With r2SCAN+rVV10, we obtain for the (110) surface of Ca2Ga2SiO6(OH)2 in I-42m an E_surf of 1.34 J/m^2.
Calculations on Ta2Ni3Si in P63/mmc with DFT-r2SCAN yield a plasma frequency anisotropy ω_p,mid/ω_p,max along the principal axes of 0.64, a flat-surface solar absorptance of 41 %, a visible light transmittance of a film 10 nm thick of 22 %, a −ε_1/ε_2 at 633 nm of 0.02, an optical reflectance for 633 nm light of 55 % and a ΔR between polarizations at 633 nm of 12 points.
With DFT-r2SCAN, we obtain for Y3ZrPd12 in P4/mmm a net magnetic moment μ of 0.00 μ_B/atom.
With r2SCAN+rVV10, we obtain for Nd3Cu3Sb4 in I-43d a G-modulus of 56 GPa and a Young's modulus E of 137 GPa.
Calculations on the (211) surface plane of Hf2Ga in I4/mcm with DFT-r2SCAN yield a vacuum work function of 4.21 eV.
Calculations on ScIn3S6 in R3 with DFT-r2SCAN yield a density ρ of 4.38 g/cc, a decomposition energy (negative if stable) of 38 meV per atom and a cohesive energy per atom of 3.98 eV/atom.
Calculations on HgPb7 in Fm-3m with DFT-r2SCAN yield a density ρ of 11.33 g/cc, a decomposition energy (negative if stable) of 11 meV per atom, a cohesive energy per atom of 2.51 eV/atom and an electronic density of states at the Fermi level N(E_F) of 0.41 per eV per atom.
With DFT-r2SCAN, we obtain for the (001) surface plane of Cu2MgGeTe4 in I-42m an E_vac − E_VBM of 4.90 eV.
With r2SCANh, we obtain for InI2 in Pnna a static dielectric constant ε_0 of 15.8.
With Boltzmann equation in r2SCAN+rVV10, we obtain for CIPS (CuInP2S6) in Cc a wave-like tunneling fraction of the lattice thermal conductivity at 300 K from the Boltzmann transport equation with r2SCAN of 3.69 %, a ratio of maximum to minimum directional lattice thermal conductivity at 300 K from the Boltzmann transport equation with the r2SCAN functional of 6.95, a lowest directional κ_L at 300 K (r2SCAN, phonon BTE) of 0.55 W/m-K, a mean phonon Γ/ω at 300 K (r2SCAN BTE) of 2.16 % and an orientation-averaged phonon thermal conductivity at 300 K from r²SCAN Boltzmann transport calculations of 2.70 W/m-K.
With r2SCAN+rVV10, we obtain for Sr2MnAs2 in Ibam a direction-averaged CLTE at 300 K (full QHA with r2SCAN) of 13.9 ×10⁻⁶ K⁻¹ and a percentage of the positive CTE contribution offset by negative-Grüneisen modes at 300 K (r2SCAN) of 0.00 %.
Calculations on Ba6Ga2O in P21/c with Boltzmann equation in r2SCAN yield a wave-like tunneling fraction of the lattice thermal conductivity at 300 K from the Boltzmann transport equation with r2SCAN of 18.15 % and a r2SCAN average phonon linewidth-to-frequency ratio at 300 K of 5.3 %.
Calculations on TiTa2Mo in Immm with the bands' velocities (r2SCAN, with PBEsol's spin-orbit correction) yield a Drude plasma frequency from r2SCAN, SOC-corrected where applicable of 5.45 eV.
With DD-r2SCANH with spin-orbit coupling, we obtain for Sr2NbN3 in C2/c a computed band gap E_g of 3.80 eV.
With DFT-r2SCAN, we obtain for ScPd2In2 in P-3m1 a formation enthalpy of -0.74 eV/atom.
With DFT-PBEsol, we obtain for Sc2ZrTe4 in C2/m a room-temperature resistivity of 60.5 μΩ-cm.
Calculations on defect chalcopyrite ZnIn2Te4 with HSE06 with spin-orbit coupling where it matters, over all directions yield an effective mass of electrons of 0.15 mₑ.
With Boltzmann equation in the hybrid HSE06, we obtain for AgZnMn4Se8 in F-43m (temperature: 300) (remark: without scattering by electrons or spins, k-mesh untested; metallic, and in good metals electrons carry most of the heat; the lattice part leaves out scattering by electrons, so may be too high) a mean phonon thermal conductivity at 300 K from Boltzmann transport with the HSE06 hybrid functional of 1.73 W/m-K, a lowest directional lattice thermal conductivity at 300 K from the Boltzmann transport equation with HSE06 of 1.73 W/m-K and a max/min LTC anisotropy at 300 K (DFT-HSE06 + BTE) of 1.00.
With DFT-r2SCAN, we obtain for the (40-1) surface plane of Ba3SrMg4F16 in Cm an E_surf of 0.68 J/m^2.
With DFT-HSE06, we obtain for ZnMnSnO4 in P4_122 a computed min. direct gap of 2.59 eV.
With the Boltzmann equation for a metal (r2SCAN, scaled by Ziman's formula, with PBEsol's spin-orbit correction), we obtain for Sc3P2Te in P6_3/mmc an electrical resistivity due to phonon scattering at 77 K in the Ziman approximation, using r2SCAN with any correction for spin-orbit interaction of 1.72 μΩ-cm.
Calculations on CrZr2O6 in P-1 with r2SCAN+U yield a G-modulus of 109 GPa and a Young's modulus E of 281 GPa.
Calculations on the (110) surface plane of IrHgIn3 in Pm-3m with DFT-r2SCAN yield an E_surf of 0.87 J/m^2.
With DFT-r2SCAN, we obtain for alpha-B2O3 a formation enthalpy of -2.54 eV/atom. In the lab, B2O3 (P3121) shows a formation enthalpy of -302 kcal/mol (α, hexagonal, 298 K).
With r2SCAN+U, we obtain for GaMoF6 in R-3 an atomic volume of 12.7 Å³ per atom.
Calculations on Mn3FeS6 in R-3 with r2SCAN+rVV10 yield a formation enthalpy of -0.82 eV/atom.
Calculations on NaCl-type BaPo with DFT-r2SCAN yield a lattice thermal conductivity κ_a at 300 K from r2SCAN BTE calculations of 5.59 W/m-K, a component of the lattice thermal conductivity tensor along b at 300 K (DFT-r2SCAN, BTE) of 5.59 W/m-K, a r2SCAN BTE lattice thermal conductivity along c at 300 K of 5.59 W/m-K, a mean free path above which phonons carry half of the heat at 300 K (Boltzmann transport, r²SCAN) of 31.2 nm, a lattice contribution to the thermal conductivity at 300 K (directional average, single isotope per element, r2SCAN + BTE) of 5.60 W/m-K and a four-phonon scattering fraction for heat-carrying modes at 300 K from the Boltzmann transport equation with r2SCAN of 18.7 %.
With PBEsol, quasi-harmonic to first order, we obtain for NaGaTe2 in I4/mcm an α_L (directional mean, 300 K, PBEsol) of 29.7 ×10⁻⁶ K⁻¹, an average Grüneisen parameter at 300 K (PBEsol) of 1.51 and an isochoric thermal pressure coefficient at 300 K calculated with the PBEsol functional of 2.19 MPa/K.
With DFT-r2SCAN, we obtain for the (112) surface plane of CdAsP in I2_12_12_1 an E_surf of 0.56 J/m^2.
With DD-RSH-CAM with spin-orbit coupling, we obtain for ZnCrO4 in Cmcm a computed band gap E_g of 4.80 eV.
With DFT-r2SCAN, we obtain for Na3Ta12O31 in Pm a minimum principal-axis plasma energy ħω_p,min of 0.00 eV, a plasma frequency anisotropy ω_p,mid/ω_p,max along the principal axes of 0.00, a flat-surface solar absorptance of 84 %, a visible light transmittance of a film 10 nm thick of 94 %, a −ε_1/ε_2 at 633 nm of 0.00 and an optical reflectance for 633 nm light of 14 %.
With Boltzmann equation in r2SCAN, with Sc's mass set to 300, we obtain for ScSe2 in C2/m (temperature: 300, mass of: Sc, mass: 300.0) an orientation-averaged phonon thermal conductivity at 300 K from the Boltzmann transport equation using r²SCAN and a modified mass for one element of 4.09 W/m-K, a lattice thermal conductivity along the most conductive direction at 300 K (BTE, r2SCAN, atomic mass of one element changed) of 5.37 W/m-K, a smallest principal component of the lattice thermal conductivity tensor at 300 K from the Boltzmann transport equation with r²SCAN and a modified mass for one element of 1.88 W/m-K, a κ_L,max/κ_L,min at 300 K (r²SCAN, BTE, mass of one element modified) of 2.86, a mean phonon thermal conductivity of the isotopically pure crystal at 300 K from the Boltzmann transport equation in r2SCAN, with the mass of one element altered of 4.13 W/m-K and a mean phonon Γ/ω at 300 K (r2SCAN BTE, atomic mass of one species altered) of 1.65 %.